Computed values

DFT-PBEsol predicts that vacancy-mediated diffusion of substitutional Ti paired with a vacancy on the Al sublattice along the Σ3 (112)[1-10] symmetric tilt boundary of CsCl-type IrAl (remark: not checked against measurements) has a defect segregation energy, E_seg, from the IrAl bulk to the boundary (negative for attraction) of 0.02 eV.